DFT results

We ran HSE06 on CsCo₂P₂ (I4/mmm, tetragonal) and found that its calculated band gap is 0.0 eV.

When the point defect Ga_Zn in Mg₂ZnS₂Se (Cmc2₁, orthorhombic) (1 in 8) is calculated with r2SCAN+D4 (remark: doubtful: it includes the strain energy of another functional's geometry), the substitution energy is 1.7 eV.

We ran r2SCAN+D4+SOC on the neutral point defect V_Sr in Sr₂AgCu₃Sb₄ (P4̄m2, tetragonal) (40-atom cell, from the pure elements) (remark: doubtful: it includes the strain energy of another functional's geometry) and found that its formation energy is 3.7 eV.

When TlPS₃ (1 1 0) (Immm, orthorhombic) (15.4 Å film) is calculated with PET-OMAD-S (machine-learned potential), the surface energy is 0.1 J/m2.

When ZrNb₂WN₄ (112̄0) (P3m1, trigonal) (5.9 Å film) is calculated with HSE06, the calculated band gap is 0.0 eV.

We ran r2SCAN+rVV10 on TiCoPdGa (F4̄3m, cubic) and found that its density of states within about 0.4 eV of the Fermi level is 0.356 states/eV per atom, its spin polarisation near the Fermi level is 33.84 % and its largest spin moment on one atom is 1.638 μB.

We ran HSE06 on the point defect Ge_Al in ordered W₁.₅Mo₁.₅Al (R32, rhombohedral) (1 in 8) and found that its density of states within about 0.4 eV of the Fermi level is 0.348 states/eV per atom.

We ran PBEsol on Ir₂Pt (I4/mmm, tetragonal) and found that its density of states within about 0.2 eV of the Fermi level is 1.203 states/eV per atom and its mean Fermi velocity is 4.912 10⁵ m/s.

We ran LDA on Mg₄Y₃Cu₂ (0 0 1) (C2/m, monoclinic) (7.6 Å film) (remark: doubtful) and found that its density of states within about 0.2 eV of the Fermi level is 0.863 states/eV per atom.

When the point defect Ta_Ge in dinickel germanide (P6₃/mmc, hexagonal) (25% Ta) is calculated with MS-PBEl, the density of states within about 0.4 eV of the Fermi level is 0.639 states/eV per atom.

When NbPd₂ (I4/mmm, tetragonal) is calculated with mBEEF (remark: doubtful: it includes the strain energy of another functional's geometry), the formation energy is -0.4 eV/atom.

When NaLi₂LaP₂ (101̄0) (P3̄m1, trigonal) (11.1 Å film) is calculated with MS1, the electron affinity is 3.0 eV.

When NaBa3RuO6 (R-3c) is calculated with PBEsol (remark: not the ground state), the largest spin moment on one atom is 1.611 μB.

When Sc₃Se (Cmcm, orthorhombic) is calculated with HSE06, the volume is 21 Å³/atom.

We ran PBEsol on a neutral H interstitial in KSrRhH6 (F-43m) (36-atom cell) and found that its net spin moment of the cell is 0.926 μB and its largest spin moment on one atom is 0.159 μB.

When the neutral point defect V_Nb (site 1 of 4) in Zr₃Nb₄N₇ (Cm, monoclinic) (42-atom cell) is calculated with vdW-DF-cx, the density of states within about 0.4 eV of the Fermi level is 0.334 states/eV per atom.

We ran PBEsol on L21 TiRu₂Ge and found that its density of states within about 0.4 eV of the Fermi level is 0.150 states/eV per atom.

When the point defect Si_Ga (site 3 of 3) in La₂IrPt₃Ga₄ (C222, orthorhombic) (1 in 12) is calculated with PET-OMat-S (machine-learned potential), the substitution energy is -0.8 eV.

When SnSi₈C (0 1 0) (Cm, monoclinic) (3.7 Å film) is calculated with HSE06, the electron affinity is 4.2 eV.

When the neutral point defect V_O (next to 2 Pd and 1 Sb) in Pd₃SbO₈ (R3̄m, rhombohedral) (24-atom cell) is calculated with r²SCAN, the mean outward shift of the defect site's first shell of neighbours is -0.080 Å and the largest shift of a host atom is 0.382 Å.

When NbSn₂ (Fddd, orthorhombic) is calculated with SG4, the calculated band gap is 0.0 eV. Experimentally, NbSn2 (Fddd) has a band gap of 0 eV (a metal, no gap).

We ran PET-OMAD-S (machine-learned potential) on Mg6Pd5Sn (Immm) (remark: doubtful: it relaxed to a cell whose proportions differ from the given one's by over 8%) and found that its formation energy is -0.6 eV/atom.

When the neutral point defect W_Ta (site 1 of 3) in Ta₅W₃ (P4/mmm, tetragonal) (32-atom cell, Ta-rich) is calculated with HSE06 (remark: doubtful: it includes the strain energy of another functional's geometry), the formation energy is 0.3 eV.

We ran HSE06+D3(BJ) on a free-standing 2D crystal of PtNiS₄ (P2/m, monoclinic) (2 layers) and found that its electron affinity is 5.4 eV.